First-principles data

CaSn2Ru(SO4)6 in R3, wavelength: 589 by HSE06 with independent particles => ion-clamped IPA dielectric constant computed on HSE06 bands 2.51